Zn₂I₂BrCl in Cmc2₁ was studied in HSE06, where its calculated bandgap equals 3.20 eV.

Within r²SCAN, Ta12Nb3Hg3N7 in P-31m is found to have a ΔH_f of -0.77 eV atom⁻¹.

Within r2SCAN+rVV10, Na₃MgP₂O₆N in C222₁ is found to have a volume per atom of 11.9 Å3/atom.

A (131̄) slab of BiHgO₂Cl in C2/c was studied in r2SCAN+D4, where its surface formation energy equals 0.43 J/m^2.